Computed values

formula  symmetry  case  method  result
CsRbK2Cd4As4  C2/m  -  r2SCAN  lowest Γ-point phonon frequency excluding acoustic modes (imaginary reported as negative) 35.15 1/cm
Li<sub>7</sub>TaO<sub>6</sub>  No. 146  under biaxial strain of -1.5% in the (11-20) plane  r2SCAN  lowest Γ-point phonon frequency excluding acoustic modes (imaginary reported as negative) 183.6 1/cm; mean electronic dielectric constant ε<sub>∞</sub> 3.242; directionally averaged long-wavelength refractive index 1.800
HfZrSe3Te  P3m1  -  rVV10  lowest Γ-point phonon frequency excluding acoustic modes (imaginary reported as negative) 23.00 1/cm
TiSnS<sub>4</sub>  No. 17  -  r2SCAN  lowest Γ-point phonon frequency excluding acoustic modes (imaginary reported as negative) 50.47 1/cm; lattice thermal conductivity at room temperature, averaged over x, y and z 1.547 W/m·K; orientation-averaged phonon thermal conductivity at room temperature for isotopically pure material 1.557 W/m·K
NbMo<sub>2</sub>Si<sub>6</sub>  No. 21  -  r2SCAN  lowest Γ-point phonon frequency excluding acoustic modes (imaginary reported as negative) 182.1 1/cm
Ir<sub>2</sub>Ni  No. 164  uniaxial [11-20] strain of +2%  r2SCAN  lowest Γ-point phonon frequency excluding acoustic modes (imaginary reported as negative) 92.14 1/cm
Cu2Ga2Se3S  C2  at 3 GPa  r2SCAN  lowest Γ-point phonon frequency excluding acoustic modes (imaginary reported as negative) 64.09 1/cm
Al<sub>4</sub>P<sub>2</sub>AsSb  No. 38  -  PBEsol  lowest Γ-point phonon frequency excluding acoustic modes (imaginary reported as negative) 54.38 1/cm